Computed values

K2SmMoO4(PO4) in Ibca | r²SCAN | mean Bader effective charge Q_B of K 0.89 e | mean Bader effective charge Q_B of Sm 2.30 e | mean Bader effective charge Q_B of Mo 2.70 e | mean Bader effective charge Q_B of P 3.87 e | mean Bader effective charge Q_B of O -1.33 e
C2H3CuN4 in P2_1/c, no. 14 | HSE | theoretical minimum direct energy gap 4.05 eV | theoretical electronic band gap E_g with SOC included 4.01 eV
NaNdP4O12 in P21/c | r²SCAN | mean Bader effective charge Q_B of Na 0.91 e | mean Bader effective charge Q_B of Nd 2.41 e | mean Bader effective charge Q_B of P 3.88 e | mean Bader effective charge Q_B of O -1.57 e
C4H14Cl2N2 in P21/c | HSE | theoretical E_gap 6.82 eV